orthorhombic SnGeSe2 in Pmc21, orthorhombic, -0.75% biaxial strain in the (001) plane by LDA => hole effective mass m_h* harmonically averaged over directions 0.322 m_0
rhombohedral Li2MgSi2O6 in R-3, rhombohedral, at 9 GPa by PBE => hole effective mass m_h* harmonically averaged over directions 2.063 m_0
monoclinic GeSi3O8 in C2/m, monoclinic by PBE+D3(BJ) => hole effective mass m_h* harmonically averaged over directions 1.313 m_0
monoclinic SnGe4Si7 in Cm, monoclinic, +2.25% uniaxial strain along [010], other dimensions held by LDA => hole effective mass m_h* harmonically averaged over directions 0.149 m_0
β-Li3PO4 by PBEsol => hole effective mass m_h* harmonically averaged over directions 3.196 m_0
ZrSiC2 in P3m1 by LAK => hole effective mass m_h* harmonically averaged over directions 0.806 m_0
MoSSe in P-6m2, +3% uniaxial strain along [11-20] by LDA => hole effective mass m_h* harmonically averaged over directions 0.748 m_0
monoclinic Mg3Zn5O8 in Pm, monoclinic, +2% uniaxial strain along [001] by PBE => hole effective mass m_h* harmonically averaged over directions 0.786 m_0
rhombohedral Sc2InGaO6 in R3, rhombohedral, +1.5% biaxial strain in the (0001) plane, other dimensions held by r2SCAN+rVV10 (remark: doubtful) => hole effective mass m_h* harmonically averaged over directions 2.413 m_0
cubic Mg2SiO4 in Fd-3m, cubic, -1% biaxial strain in the (001) plane by PBE (remark: doubtful) => hole effective mass m_h* harmonically averaged over directions 8.751 m_0
ZnSiO3 in R32 by WC (remark: doubtful) => hole effective mass m_h* harmonically averaged over directions 2.181 m_0
Zr3HfO8 in Amm2 by PBEsol (remark: doubtful) => hole effective mass m_h* harmonically averaged over directions 1.616 m_0